Compound; Symmetry; Theory; Result
hexagonal ordered ZnGa0.5Al1.5; P63/mmc; r2SCAN; resistivity times mean free path along worst axis 10.7 ×10⁻¹⁶ Ω m²
rhombohedral Ni3Fe2V(PO4)6; R3; r2SCAN+U; "resistivity times mean free path along worst axis 299 ×10⁻¹⁶ Ω m²; spin polarisation of current 100 %"
orthorhombic Y2AuIn; Amm2; r2SCAN; resistivity times mean free path along worst axis 46.4 ×10⁻¹⁶ Ω m²
hexagonal RhPtZn4Si2; P-6m2; r2SCAN; resistivity times mean free path along worst axis 95.8 ×10⁻¹⁶ Ω m²
hexagonal Zr2Co3Sn; P63/mmc; r2SCAN; resistivity times mean free path along worst axis 45.9 ×10⁻¹⁶ Ω m²
Sr2ZnPtO6; C2/m; r2SCAN; "resistivity times mean free path along worst axis 49.5 ×10⁻¹⁶ Ω m²; spin polarisation of current -100 %"
V4CNS2; P-3m1; r2SCAN; resistivity times mean free path along worst axis 92.4 ×10⁻¹⁶ Ω m²
Mg3ZnIn2; P4/mmm; r2SCAN; resistivity times mean free path along worst axis 8.83 ×10⁻¹⁶ Ω m²
tetragonal Zr2Ni9Ge; P4/mmm; r2SCAN; resistivity times mean free path along worst axis 83.2 ×10⁻¹⁶ Ω m²
monoclinic Y2W4Ni3C3; C2/c; r2SCAN; "resistivity times mean free path along worst axis 26.8 ×10⁻¹⁶ Ω m²; spin polarisation of current 19 %"
tetragonal Ti2Ir; I4/mmm; r2SCAN; resistivity times mean free path along worst axis 22.8 ×10⁻¹⁶ Ω m²
hexagonal Nb4SnC2N; P-6m2; r2SCAN; resistivity times mean free path along worst axis 30.4 ×10⁻¹⁶ Ω m²